Simulation summary

Within PBEsol+D3, CsRbPb2Cl6 (Pmn21) (remark: doubtful: it includes the strain energy of another functional's geometry) is found to have a formation enthalpy of -1.80 eV per atom. YCuSe2 (C2/m) was studied in MS1 (remark: doubtful: it includes the strain energy of another functional's geometry), where its formation enthalpy equals -1.29 eV per atom. ReFeCo (P3m1, no. 156) was studied in PBEsol, where its net magnetic moment μ equals 0.98 μ_B/atom. Within PET-OMat-S+D3(BJ) (machine-learned potential), Cd4ZnHgSe6 (P1) is found to have a compression modulus of 51 GPa. Within r2SCAN, Al3P2Bi (P-4m2, no. 115) is found to have a conduction-band effective mass of 0.41 m₀. Sn2Pb3S3Se2 (R-3m, no. 166) was studied in r²SCAN+SOC, where its atomic volume equals 26.7 Å³ per atom. Within DD-r²SCANH+SOC, BiTlF6 (R-3, no. 148) is found to have a computed lowest direct band-gap energy E_dir of 6.111 eV. Within AM05, Zr3CuZn2 (P4/mmm, no. 123) is found to have an atomic volume of 17.5 Å³ per atom.